Compound; Symmetry; Case; Theory; Remark; Result
gaseous WCl3Br2; -; name: dibromotrichlorotungsten; binary-encounter-Bethe (BEB) theory on Hartree-Fock orbitals with an ωB97M-V threshold; "not checked against measurements; its ionization threshold is unsure; Hartree-Fock's electronic state may differ from DFT's"; "electron-impact ionisation rate coefficient for Maxwellian electrons at kT = 2 eV 3.9e-16 m³/s; electron-impact ionisation rate coefficient for Maxwellian electrons at kT = 3 eV 3.6e-15 m³/s; electron-impact ionisation rate coefficient for Maxwellian electrons at kT = 5 eV 2.6e-14 m³/s; electron-impact ionisation rate coefficient for Maxwellian electrons at kT = 10 eV 1.4e-13 m³/s"
rearranged bare (0001) surface of β-Si3N4 after chlorine replaces 4.0 nitrogen atoms per square nanometer in a ratio of 3 Cl to one N; -; cell area 1.50 nm²; r2SCAN+rVV10; "a rebuilt layer, which a real surface needn't reach; from a provisional projection"; "average ICOHP of the intact Si–N back bonds before surface modification (lifted surface Si bonded to 3 added Cl) -11.18 eV; mean post-modification ICOHP of the unbroken back bonds to nitrogen for a lifted surface silicon atom bonded to 3 of the added chlorine atoms -7.79 eV"
Cl2 adsorbed on a free monolayer of MoS2; -; coverage 0.72 per nm², intact; RPBE-D3//r2SCAN+rVV10; not checked against measurements; adsorption energy (negative if bound) -0.24 eV
bare Ru(0001); -; "reaction Ru(tmm)(CO)3 → Ru(tmm)(CO)2* + CO* (Ru(tmm)(CO)3 = tricarbonyl(trimethylenemethane)ruthenium) at a full inhibitor layer of ethanol (bound by EtOH → C2H5O* + ½ H2; 5.7 per nm²), 1.57 nm² cell, gas at 10 Pa"; transition-state theory on optB88-vdW//r2SCAN+rVV10; "not checked against measurements; from a constrained structure, not a true saddle; the inhibitors move aside, over an unknown barrier; the top may be a constrained point on the way into the layer; with estimated vibrations"; log10 of the first-order rate constant for reaction of the adsorbed species, in s⁻¹, at 250 °C -7.2
SiF2(ads) → SiF(ads) + F(ads) on Si-terminated PtSi(011) (axes b < a < c); -; -; harmonic transition-state theory on r2SCAN+rVV10//rev-vdW-DF2; the same calculation in rev-vdW-DF2 missed its lab check on barriers; "log10 of the forward rate coefficient in s⁻¹ at 200 °C 5.1; log10 of the forward rate coefficient in s⁻¹ at 300 °C 6.4; log10 of the forward rate coefficient in s⁻¹ at 400 °C 7.3; log10 of the reverse rate constant in s⁻¹ at 300 °C, per site at unit coverages 3.1; log10 of the reaction probability per incident gas molecule at 300 °C 0.0"
[Zn(C6H4O2)(H2O)4]⁰(aq); -; "octahedral, singlet, ligand bound by 2 phenolic O; ligand, in any protonation state: catecholate"; B3LYP-D4/C-PCM with no outer waters; -; "internuclear distance between the most positively charged H and the O bonded to it 0.971 angstrom; zero-point vibrational energy (ZPVE) 478.4 kJ/mol; coordination number of Zn 6"
Y in place of Hf at the 180° domain wall on (100) in polar orthorhombic (Pca21) HfO2; -; with the tetragonal pattern kept and the polar layers in register, charge -1, defect at (0.5, 0, 0.5) of the non-polar parent's cell, one defect per 51 Å² of wall; HSE06 on r2SCAN+rVV10 geometries; "not checked against measurements; uncorrected for its images' field, which can attract the wall"; unsigned energy difference of the defect between the two domains 0.004 eV
wurtzite GaN with La on 8.33% of the cation sites; -; (0001) film at +3% biaxial strain, one quasi-random Ga44La4N48 cell, single domain; DFT-PBEsol; not checked against measurements; "elastic stiffness C11 247 GPa; elastic stiffness C12 86 GPa; elastic stiffness C13 86 GPa; elastic stiffness C33 279 GPa; elastic stiffness C44 81 GPa"
SiO2/Si0.75Ge0.25(001) strained to Si; -; Si dangling bond (backed by two Si and one Ge, a model of the Pb1 centre) near the interface, 1.0 Å into the Si0.75Ge0.25 from interface 1, total charge -1, reaction: Si-H + H in a bond of the channel → bare Si + H2; DFT-r2SCAN; "one path at one site in one model; the bonds that change differ from those named; the products have a lower arrangement; the same calculation in HSE06 missed its lab check"; energy of the final state relative to the neutral dangling bond alone, H2 in the gas and an electron at the conduction edge of Si0.75Ge0.25 0.14 eV
CHCHCHCHC* dissociation to CHCHCHC* + CH* over the Ru/Si-terminated CsCl-type RuSi(110) slab; -; -; optB88-vdW//rev-vdW-DF2; "not checked against measurements; the surface itself rearranges"; ΔrE for separately adsorbed species 0.98 eV
RuAl; Pm-3m; free-standing 1.05 nm thick (110) film, 5 atomic layers, with 7.9 H atoms/nm² adsorbed in an ordered layer on the top face, 300 K, current along [1-10]; RPBE on rescaled r2SCAN geometries; "not checked against measurements; functionals differ widely on its moments"; "width-normalized ballistic conductance at ΔEF = -0.2 eV 13.3 G₀/nm; width-normalized ballistic conductance at ΔEF = -0.1 eV 11.5 G₀/nm; width-normalized ballistic conductance at ΔEF = +0.1 eV 8.68 G₀/nm; width-normalized ballistic conductance at ΔEF = +0.2 eV 7.44 G₀/nm"
Ca-substituted polar orthorhombic HfO2 with Ca on 3.12% of cation sites and 1.56% of the O sites vacant to compensate it; -; (001)-oriented film at +2% epitaxial strain, biaxial, one Hf31CaO63 special quasirandom structure, uniform switching in which polar layers become spacers and vice versa; DFT (LDA); not checked against measurements; "activation barrier for ferroelectric switching 24.0 meV per formula unit; energy of the switched state relative to the initial state, with the dopant sites unchanged 13.2 meV per formula unit; spontaneous polarization Ps (half the switched charge along c) 47.2 μC cm⁻²"
cleavage of the CoCl(AsH3)–Cl bond in gas-phase CoCl2(AsH3); -; -; B2GP-PLYP-D3(BJ)//ωB97X-D3(BJ); not checked against measurements; bond strength (BDE, 0 K) 3.15 eV
gas-phase DEA reaction HfOCl2 + e⁻ → HfOCl⁻ + Cl; -; -; B2GP-PLYP-D3(BJ)//ωB97X-D3(BJ); not checked against measurements; thermodynamic energy threshold E_thr at 0 K 3.03 eV
an isolated pair of neutral Si and Ir atoms; -; lowest electronic state found; scalar-relativistic r2SCAN; -; "HOMO energy at 0.25 Å -3.43 eV; HOMO energy at 0.3 Å -4.17 eV; HOMO energy at 0.35 Å -4.38 eV; HOMO energy at 0.4 Å -4.21 eV; HOMO energy at 0.45 Å -4.38 eV; HOMO energy at 0.5 Å -4.78 eV"
reaction Ni(CH3NC(CH3)NCH2)(Me-amd)* → Ni(Me-amd)* + CH3NC(CH3)NCH2* on Al/Ni-terminated NiAl(110); -; Me-amd: N,N'-dimethylacetamidinate; rev-vdW-DF2; this method puts whole depositions too far uphill; ΔrE for separately adsorbed species -0.08 eV